Simulation summary

LuCo2Ge2 (lutetium cobalt germanide) (space group No. 69) by HSE06 hybrid DFT -> theoretical band gap 0.0 eV
Ta-Nb-Pt compound Ta2Nb2Pt (space group No. 8), +1.2% uniaxial strain along [010] by optB86b-vdW -> density of states N(E) averaged over approximately EF ± 0.2 eV 0.815 states/eV per atom
Ge4SnS3Se2 (space group No. 44) by HSE06 hybrid DFT -> ΔHf -0.2 eV/atom
ZnS (space group P63mc), -0.5% uniaxial strain along [1-100] by DFT (PBEsol) -> ΔE vs. the undeformed cell 0.150 meV atom⁻¹, σ (uniaxial, tension positive) -0.502 GPa
Nb5RuCN5 (space group No. 156) by r2SCAN meta-GGA -> ΔHf -0.8 eV/atom
Sc2GaP (space group Cmcm), -1% biaxial strain in the (001) plane by HSE06 hybrid DFT -> cell volume per atom 19 Å^3/atom
Ca-Pt-Sn compound Ca2Pt3Sn (space group No. 166) by DFT (PBEsol) -> elastic constant C33 223.7 GPa, elastic constant C44 36.96 GPa, directionally averaged bare plasma frequency 5.057 eV, basal-plane Drude plasma energy ħω_p 3.949 eV, Drude plasma energy ħω_p along the c axis 6.747 eV, direction-averaged resistivity scaling figure of merit (ρ0λ) 12.78 10⁻¹⁶ Ω m²
NaIrSe2 (sodium iridium selenide) (space group No. 160) by DFT (PBEsol) -> theoretical minimum vertical band gap 0.674 eV
GaAl2PSb2 (space group P3m1) by DFT (PBEsol) -> elastic constant C44 28.25 GPa, VRH Poisson's ratio 0.274, empirically predicted hardness HV 4.707 GPa, aggregate compressional wave velocity VP 4.865 km/s, polycrystalline shear wave velocity 2.716 km/s, Debye temperature derived from elastic moduli 303.6 K
MgIn2P2 (space group P63/mmc) by DFT (PBEsol) -> ΔHf -0.3 eV/atom
Mn-Fe-Ga compound Mn2FeGa (space group No. 123) by AM05 -> density of states N(E) averaged over approximately EF ± 0.2 eV 0.863 states/eV per atom, mean Fermi velocity ⟨vF⟩ 2.417 10⁵ m/s, spin polarization P close to the Fermi level -1.18 %, largest single-site spin moment (m_max) 1.895 μB
Nb-Ni-Sn compound NbNiSn (space group No. 216) by r2SCAN meta-GGA -> lattice parameter along the a axis 5.974 Å, mass density 8.423 g/cm³, average nearest-neighbor distance ⟨dNN⟩ 2.587 Å, minimum first-shell distance around Sn 2.587 Å, largest Sn–ligand distance in the first coordination shell 2.587 Å
GaAl4AsSb4 (space group No. 160), -3% biaxial strain in the (0001) plane by DFT (PBEsol) (remark: without LO-TO splitting) -> highest phonon wavenumber at q = 0 (without LO–TO splitting) 361 1/cm
Y2ZrScP2 (yttrium zirconium scandium phosphide) (space group No. 71), +1.6% biaxial strain in the (001) plane by DFT-LDA -> density of states N(E) averaged over approximately EF ± 0.2 eV 1.088 states/eV per atom, ΔE vs. the undeformed cell 6.088 meV atom⁻¹, mean in-plane stress (negative in compression) 3.057 GPa
ScIrCo4 (space group F-43m) by HSE06 hybrid DFT -> magnetic moment 1.3 μ_B/atom
Ti-In compound Ti3In (space group No. 221) by DFT (PBEsol) (remark: doubtful) -> mean Fermi velocity ⟨vF⟩ 2.009 10⁵ m/s
Al2BP3 (space group No. 156), -0.5% biaxial strain in the (0001) plane by DD-PBE0 -> theoretical minimum vertical band gap 1.966 eV
LiTaIrAl (space group F-43m), at 12 GPa by HSE06 hybrid DFT -> theoretical band gap 1.0 eV
dicobalt silicide (space group No. 225) by r2SCAN meta-GGA -> lowest q = 0 optical phonon frequency ν_opt (minus sign if imaginary) 238.7 1/cm
NaRhS2 (space group R-3m) by r²SCAN+D3(BJ)-ATM -> harmonic average of the effective mass of holes over crystal directions 1.391 m_e
Pt6Ge2Si (space group No. 189) by optPBE-vdW -> density of states N(E) averaged over approximately EF ± 0.2 eV 0.233 states/eV per atom
TiSi2C3 (space group No. 186), +1% uniaxial strain along [0001] by DFT (PBEsol) (remark: without LO-TO splitting) -> highest phonon wavenumber at q = 0 (without LO–TO splitting) 840 1/cm
CsBaGaCl6 (cesium barium gallium chloride) (space group No. 149) by MS-B86bl -> cell volume per atom 40 Å^3/atom
CaCd2Zn2Te5 (calcium cadmium zinc telluride) (space group No. 160), +0.75% uniaxial strain along [0001] by HSE06 hybrid DFT (remark: without LO-TO splitting) -> highest phonon wavenumber at q = 0 (without LO–TO splitting) 229 1/cm